Simulation summary

* zirconium ad-atom on a single freestanding sheet of 2H-phase MoTe2: rev-vdW-DF2 (remark: the same atoms are lower as another defect; not checked against measurements) binding energy of the free neutral atom to the sheet (positive if bound) 2.26 eV
* an adatom of Pd on free-standing monolayer 1T-ZrSe2: HSE06 hybrid DFT (remark: not checked against measurements) binding energy of the free neutral atom to the sheet (positive if bound) 2.96 eV
* an adatom of Pt on free-standing monolayer GaS: r²SCAN+rVV10 (remark: not checked against measurements) binding energy of the free neutral atom to the sheet (positive if bound) 3.68 eV
* an adatom of Nb on free-standing monolayer 2H-WSe2: HSE06 hybrid DFT (remark: the same atoms are lower as another defect; not checked against measurements) binding energy of the free neutral atom to the sheet (positive if bound) 1.20 eV
* Co interstitial within a freestanding 1T-HfS2 monolayer: r²SCAN+rVV10 (remark: the same atoms are lower as another defect; not checked against measurements) binding energy of the free neutral atom to the sheet (positive if bound) 3.56 eV